Computed values

Q: What does optB88-vdW//rev-vdW-DF2 give for the reaction CH3CH2OH* + Cl* → CH3CH2O* + HCl* on Ir(111) precovered with 7.8 Cl per nm² (1.03 nm² cell) (remark: the same calculation in rev-vdW-DF2 missed its lab check on clean surfaces' barriers; the layer rearranges into a higher form than its reference, and a lower one may exist; the barrier may be too high, as the path starts above the reactants' lowest state; the search may have missed a lower arrangement of the layer)?
A: The E_a relative to separately adsorbed reactants is 1.46 eV and the reverse activation barrier from the separately adsorbed products is 0.50 eV.

Task: estimate the HSE result for Cl on O's site in amorphous Ga-Zn oxide (Ga:Zn = 1:2) (remark: a learned potential made the glass; not checked against measurements).
Answer: standard deviation over sites of the Fermi level, counted upwards from the conduction band minimum, at which the ion takes two electrons and parts into a neutral O vacancy and a distant ion (charge +1) 0.21 eV

Task: estimate the r2SCAN molecular dynamics result for one impact of a neutral 15 eV Ar atom on rearranged form of bare β-Si3N4(0001) (incident along the normal, aimed at a point 0.1 Å from the middle of the widest gap between the top atoms, on a line that passes 0.24 Å from N 1.7 Å below the top and 1.54 Å from Si 1.9 Å below the top, slab at 0 K, depths below the host's highest atom, negative above it) (remark: one trajectory, not a mean).
Answer: slab kinetic energy at 84.5 fs 2.63 eV, slab kinetic energy at 98.6 fs 2.96 eV, slab kinetic energy at 112.6 fs 3.86 eV, slab kinetic energy at 127.7 fs 4.46 eV, slab kinetic energy at 141.7 fs 2.91 eV and slab kinetic energy at 183.4 fs 2.64 eV

Q: What does r2SCAN on HSE06 geometries give for hydrogen at an interstitial site complexed with lanthanum incorporated on the zirconium sublattice in zircon-type O₄SiZr (charge -1, spin 1/2, about C1 symmetry, nucleus: La with 8 O at 2.31 to 2.57 Å, part of the defect, 3.74 Å from the atom with the most spin) (remark: this charge is never the stable one)?
A: The atomic spin population (Voronoi partitioning) is 0.004 electrons.

Q: What does r2SCAN+rVV10 give for a single W adatom on the Cu(111) surface whose outermost layer is one-quarter Ta (remark: this method missed its lab check on metal adatoms; a lower site may have been missed; the added element's arrangement is assumed; one such structure, met by chance)?
A: The adsorption energy of the atom from vacuum, after it has incorporated into or reconstructed the surface is -6.755 eV.

Q: What does ωB97X-D3(BJ) give for the reactant-side complex (gas-phase protolysis, RhF₆ + CH₃OH → Rh(CH₃O)F₅ + HF) (quartet PES)?
A: The length of the Rh–F bond that is cleaved in the reaction is 2.04 angstrom, the Mayer bond order of the reaction's scissile Rh–F bond is 0.39, the length of the H–O bond that is cleaved in the reaction is 1.30 angstrom, the Mayer bond order of the reaction's scissile H–O bond is 0.40, the Rh-O internuclear distance for the bond formed in going from reactants to products is 3.71 angstrom and the Mayer bond index of the Rh-O bond that the reaction creates is 0.00.

Q: What does r²SCAN give for Mn at the grain boundary of a Σ13 (431)[1̄11] symmetric tilt bicrystal of bcc Mo (occupying Mo lattice sites, 0.99 solutes per nm²)?
A: The shortest Mn–Mo interatomic distance is 2.44 angstrom, the net Bader charge of the Mn solute atom is -0.07 e and the solute-induced expansion normal to the boundary (relative to the clean boundary) is -0.04 angstrom.

Task: estimate the PBEsol on rescaled r2SCAN geometries result for an additional C atom in a-Mo₂C (average over simulation cells, zero-point energy not included) (remark: not checked against measurements; a most stable site has a host atom moved to another place, and a lower one may have been missed; exchange with the host's own atoms wasn't searched, and may be easier; for H in metallic glasses such barriers are mostly above the measured ones; a learned potential made the glass).
Answer: diffusivity activation energy (E_a) 2.67 eV

Task: estimate the r2SCAN on HSE06 geometries result for zirconium incorporated on the yttrium sublattice complexed with aluminum incorporated on the yttrium sublattice in cubic O₃Y₂ (charge 0, spin 1/2, on the Y site with 6 O at a mean 2.28 Å and the Y site with 6 O at a mean 2.28 Å, about C1 symmetry, nucleus: Y with 6 O at 2.22 to 2.46 Å, 3.79 Å from the atom with the most spin).
Answer: atomic spin population (Voronoi partitioning) 0.182 electrons

Task: estimate the harmonic transition-state theory on rev-vdW-DF2 result for the reaction Al(CH3CH(CH2)CH3)3* → Al(CH3CH(CH2)CH3)2* + CH3CH(CH2)CH3* on Al/Ni-terminated NiAl(110) precovered with 6.1 Cl per nm² (1.64 nm² cell) (remark: this method missed its lab check on clean surfaces' barriers; the saddle has no imaginary mode on a rigid slab; the layer rearranges into a higher form than its reference, and a lower one may exist; the search may have missed a lower arrangement of the layer; the saddle is mainly another motion than the bond's breaking; may be too fast, as any rise to the separated fragments isn't counted).
Answer: log10 of the unblocked reaction probability per gas-surface encounter at 300 °C (no blocking by the layer) -2.0

Task: estimate the RPBE at r2SCAN's lattice result for aluminum incorporated on the silicon sublattice complexed with aluminum incorporated on the silicon sublattice in zircon-type HfO₄Si (charge 0, C1 symmetry, atom: the defect's Al, with 4 O as neighbours).
Answer: largest wavenumber from the one-atom partial Hessian (rest of the lattice frozen) 693 cm⁻¹

Task: estimate the PBEsol on HSE06 geometries result for Al on Si's site next to interstitial Na in alpha-quartz SiO2 (space group P3221) (charge -1, spin 1/2, about C1 symmetry, nucleus: Si with 4 O at 1.65 to 1.78 Å, with the most spin) (remark: this charge is never the stable one).
Answer: atomic spin population (Voronoi partitioning) 0.492 electrons

Task: estimate the PBEsol on HSE06 geometries result for sulfur incorporated on the oxygen sublattice complexed with lanthanum incorporated on the hafnium sublattice in monoclinic HfO₂ (space group P2₁/c) (charge 0, spin 1/2, on the O site with 3 Hf at a mean 2.08 Å, about C1 symmetry, nucleus: Hf with 6 O at 2.04 to 2.24 Å and 1 S at 2.45 Å, 2.45 Å from the atom with the most spin) (remark: this charge is never the stable one).
Answer: atomic spin population (Voronoi partitioning) 0.014 electrons

Task: estimate the r²SCAN result for an O atom (neighbours Zn at 1.94 Å (which has 3 O), Zn at 1.98 Å (4 O), Zn at 2.05 Å (4 O), Zn at 2.25 Å (3 O); 2.91 Å from the defect) at an O vacancy (charge 0; the missing O was bonded to 1 In and 3 Zn; nearest metals Zn at 1.5 Å, Zn at 2.0 Å, Zn at 2.4 Å, In at 2.5 Å and Zn at 3.1 Å) in amorphous indium-zinc oxide (1:5 In:Zn) (remark: not checked against measurements; a learned potential made the glass; with the core hole its sign may differ).
Answer: initial-state chemical shift of the O 1s binding energy from its mean in the defect-free film -0.11 eV and initial-state O 1s core-level binding energy shift relative to the same atom in the defect-free structure 0.19 eV

Task: estimate the r2SCAN+rVV10 result for RuCp2 adsorbed on bare zinc-blende ZnS(110) (molecular adsorption, coverage 0.82 nm⁻²).
Answer: substrate deformation energy E_def,sub 0.16 eV, adsorbate contribution to the deformation energy 0.05 eV, interaction energy between the distorted adsorbate and distorted surface -0.91 eV and adsorption energy contribution from nonlocal vdW correlation -0.43 eV

Q: What does r2SCAN+rVV10 give for a neutral C atom on P's site in clean (110) surface of GaP (A = 1.25 nm² per surface cell)?
A: The q(C) from Bader partitioning, first atomic layer is -1.21 e, the net Bader charge on the C atom in the second atomic layer is -1.46 e, the q(C) from Bader partitioning, layer 3 is -1.45 e, the net Bader charge of the carbon atom in the fourth atomic layer is -1.45 e and the net Bader charge on the C atom in the sixth atomic layer is -1.45 e.

Task: estimate the r²SCAN result for nickel silicide (NiSi₂) (space group Fm3̄m) (fluorite lattice, pulled along [110], free to deform laterally and in shear) (remark: past the first instability in r2SCAN).
Answer: d(Ni–Si) of the most stretched bond at tensile strain ε = 17.5% 2.535 angstrom, d(Ni–Si) of the most stretched bond at tensile strain ε = 20% 2.575 angstrom, d(Ni–Si) of the most stretched bond at tensile strain ε = 22.5% 2.613 angstrom, d(Ni–Si) of the most stretched bond at tensile strain ε = 25% 2.652 angstrom and d(Ni–Si) of the most stretched bond at tensile strain ε = 27.5% 2.689 angstrom

Task: estimate the PBEsol ΔSCF on r2SCAN+rVV10 geometries result for a C atom (bonded to 2 O and C) of intact adsorbed acetic acid on wurtzite ZnO(101̄0) face after fluorination to 11.9 F atoms per nm² (coverage = 0.75/nm2) (remark: not checked against measurements; the surface is metastable, as it has a lower form; less sure, as electrons probably drifted into a level that the hole pulls down).
Answer: ΔBE(C 1s) vs. C bonded to 2 O and C in AcOH(g) 0.03 eV

Task: estimate the r²SCAN result for yttrium incorporated on the zirconium sublattice complexed with titanium incorporated on the zirconium sublattice in monoclinic O₂Zr (space group P2₁/c) (charge -1, atom: Ti with 7 O at 1.82 to 2.54 Å, part of the defect).
Answer: Ti Bader charge q (ground state) 2.31 e

Task: estimate the RPBE result for a single Ru adatom on Ag(111) with both in-plane lattice constants reduced by 1.5% (remark: the same calculation in r2SCAN+rVV10 missed its lab check on metal adatoms).
Answer: adsorption energy relative to the free atom (negative = bound) -1.913 eV

Task: estimate the r2SCAN+rVV10 on rescaled rev-vdW-DF2 geometries result for substitutional Pt on a top-layer site of the ferromagnetic Ni(111) surface (remark: the same calculation in rev-vdW-DF2 missed its lab check on pure metals).
Answer: ΔE for host + Pt(s) → host with Pt replacing one Ni + Ni(s, ferromagnetic) -0.67 eV and energy of the impurity at this site relative to the same kind of site 4.0 Å deep (negative means more stable here) -0.46 eV

Q: What does optB88-vdW on rev-vdW-DF2 geometries give for an ordered monolayer of the phosphonic acid C8H19O3P (R-PO(OH)2 → RPO3* + H2, R = octyl) on bare Al(111) (3.63 molecules per nm², 1 per cell) (remark: not checked against measurements; noisy by about 0.05 eV)?
A: The φ (uncoated substrate) is 4.23 eV.

Task: estimate the GGA-PBEsol result for randomly distributed O interstitials in molybdenum silicide (Mo₃Si) (space group Pm3̄n) (6.2 defects per 100 lattice sites) (remark: the interstitials may not be on their most stable site; not fully relaxed).
Answer: Fermi-level DOS per atom 0.50 states/(eV atom)

Q: What does rev-vdW-DF2 give for the reaction SiCl2F2* → SiClF2* + Cl* on Si-terminated Mo5Si3(110) (remark: this method missed its lab check)?
A: The activation energy from the adsorbed reactant is 0.49 eV and the E_TS relative to the gas-phase reactant is 0.15 eV.

Task: estimate the TASK result for a •N≡Si2Ga dangling bond with an added F, near the interface of Si₃N₄ on polar-face GaN (GaN(0001)/a-Si₃N₄, Ga face, interface 1, distance 1.3 Å into a-Si₃N₄) (remark: one site in one model; one charge is only metastable; the glass itself may hold the carrier; a lower structure may be missing; the passivant also bonds to other atoms; the passivant doesn't stay bonded at the defect; the defect moves or rebonds away from this site; the same calculation in HSE06 missed its lab check).
Answer: E(0/-1) − E_V, with E_V of GaN -0.53 eV

Q: What does GGA-PBEsol give for an ordered alloy with Bi on 1 of 8 P sites in InP (space group F-43m) (neutral In8P7Bi cell of symmetry F-43m, in shear on (111) along [11-2], other stresses relaxed)?
A: The τ_true(γ = 19.2%) is 2.75 GPa, the τ_true(γ = 21%) is 2.74 GPa and the τ_true(γ = 24.5%) is 2.64 GPa.

Task: estimate the HSE06-D3//r2SCAN+rVV10 result for octafluorocyclobutane adsorbed on GaN(0001), with NH2 on three in four of the top Ga atoms and NH3 on the rest (molecular adsorption, coverage 0.95 nm⁻²) (remark: not checked against measurements; the slab has an unscreened polarization field).
Answer: adsorption energy E_ads (negative = exothermic) -0.26 eV

Q: What does r2SCAN+rVV10 give for a parallel bilayer of WSi2N4 with its upper layer shifted 5/12 of the cell's long diagonal from AbBcBbA AbBcBbA stacking (at +2% biaxial strain, sites lettered from the bottom, anions in capitals, AbBcBbA BcCaCcB is at 1/3) (remark: not checked against measurements)?
A: The E − E(AbBcBbA BcCaCcB) is 8.23 meV per unit cell, the vertical separation between the closest atomic planes of neighboring layers is 3.036 angstrom and the potential step ΔV (upper minus lower vacuum) is 109.1 mV.

Q: What does HISS give for an N vacancy with added 2 H near the interface of pseudomorphic Al0.25Ga0.75N on GaN(0001) (depth 1.6 Å in the GaN, Ga-polar (0001) face against Al₀.₂₅Ga₀.₇₅N, interface 1) (remark: one site in one model; shallow levels aren't counted; the passivant doesn't stay bonded at the defect; its depth differs with its charge)?
A: The stable charge state at the VBM of GaN is 3 e and the charge state with the lowest formation energy for E_F at the CBM of GaN is -1 e.

Task: estimate the B2GP-PLYP-D3(BJ)//ωB97X-D3(BJ) result for the gas-phase dissociative electron attachment e⁻ + MoO2H(iPr-amd) → MoO2(iPr-amd)⁻ + H (iPr-amd: N,N'-diisopropylacetamidinato) (remark: not checked against measurements).
Answer: thermodynamic energy threshold E_thr at 0 K 1.52 eV

Task: estimate the r²SCAN result for B on C's site next to S on C's site in 4H-SiC (space group P63mc) (4H polytype, charge +1, on the C site with 4 Si at 1.89 Å and the C site with 4 Si at 1.88 to 1.90 Å).
Answer: C Bader charge averaged over 6 atoms located 4.1 Å from the center of the defect -2.73 e, Bader atomic charge at a single Si site (distance to defect centre: 4.5 Å) 2.73 e, Bader atomic charge at a single C site (distance to defect centre: 4.5 Å) -2.73 e and Bader atomic charge at a single C site (distance to defect centre: 4.7 Å) -2.73 e

Q: What does G0W0@ωB97X-D3(BJ)//ωB97X-D3(BJ) give for gaseous SO2Cl2 (name: sulfuryl chloride) (remark: not checked against measurements)?
A: The binding energy of occupied level 11 counted down from the HOMO, degenerate levels counted once is 21.3 eV, the binding energy of occupied level 12 counted down from the HOMO, degenerate levels counted once is 27.2 eV, the binding energy of occupied level 13 counted down from the HOMO, degenerate levels counted once is 28.1 eV, the binding energy of occupied level 14 counted down from the HOMO, degenerate levels counted once is 32.8 eV and the binding energy of occupied level 15 counted down from the HOMO, degenerate levels counted once is 35.9 eV.